{"formula": "amorphous InGaZnO4", "case": "Ga atom (with a share of the trapped electrons; neighbours O at 1.92, 1.97 and 1.98 Å; nearest metal Ga at 2.60 Å; 2.16 Å from the defect) at an O vacancy holding one H (charge -1; as H on metal; the missing O was bonded to 1 In, 1 Ga and 1 Zn; nearest metals Zn at 2.0 Å, In at 2.1 Å, Ga at 2.2 Å, Ga at 2.6 Å and Ga at 2.9 Å)", "xc": "LAK on r2SCAN geometries", "remark": "such values missed their lab check; a learned potential made the glass; it may ionize in a larger cell; metals trap two of the electrons, and in HSE06 such forms are almost never as stable as charge +1", "gallium-71 quadrupolar coupling C_Q [MHz]": -28.0, "quadrupolar asymmetry parameter ηQ": 0.64}
{"formula": "amorphous indium gallium zinc oxide with an atomic ratio of In:Ga:Zn = 1:3:6", "case": "Ga atom (bonded to 4 O at 1.84 to 1.91 Å) (the lower in coupling of 2 such), no defects, quench #3", "xc": "LAK on r2SCAN geometries", "remark": "such values missed their lab check; a learned potential made the glass", "gallium-71 quadrupolar coupling C_Q [MHz]": -4.9}
{"formula": "am-Ga2O3", "case": "Ga atom (bonded to 5 O at 1.85 to 2.25 Å), no defects, quench #4", "xc": "LAK on r2SCAN geometries", "remark": "such values missed their lab check; a learned potential made the glass", "gallium-71 quadrupolar coupling C_Q [MHz]": -18.1}
{"formula": "amorphous In-Ga-Zn oxide (In:Ga:Zn = 4:2:3)", "case": "Ga atom (bonded to 4 O; 3.92 Å from the defect) at an O vacancy holding two H (charge +2; as one H on metal and a hydroxyl; the missing O was bonded to 3 In and 1 Zn; nearest metals In at 2.0 Å, Zn at 2.1 Å, In at 2.3 Å, In at 2.7 Å and Ga at 3.1 Å)", "xc": "LAK on r2SCAN geometries", "remark": "such values missed their lab check; a learned potential made the glass", "gallium-71 quadrupolar coupling C_Q [MHz]": 19.6}